Calculated properties

We ran r2SCAN ΔSCF on r2SCAN+rVV10 geometries on an I atom (bonded to Si of the surface) of reacted SiH2I2 (split into ClH2ISi (with Cl from the slab, with no bond to the surface) and I (on Si)) on 2×1-reconstructed Si(100) slab with both atoms of every dimer singly Cl-terminated (adsorbate coverage of 0.85 per nm²) (remark: its lab check passed, but had no case like this; other products may be lower) and found that its E_B(I 3d5/2) (adsorbate-free surface E_vac = 0, calibrated to one experimental line) is 625.00 eV.
We ran PBEsol ΔSCF on r2SCAN+rVV10 geometries on an I atom (in I3Ti; bonded to Ti, and to Al of the surface; one of 3 alike) of reacted TiI4 (split into I3Ti (on Al and O) and I (on Al)) on pristine α-Al₂O₃(0001) (adsorbate coverage of 0.73 per nm²) (remark: its lab check passed, but had no case like this; other products may be lower; less sure, as electrons probably drifted into a level that the hole pulls down) and found that its E_B(I 3d5/2) (adsorbate-free surface E_vac = 0, calibrated to one experimental line) is 625.34 eV.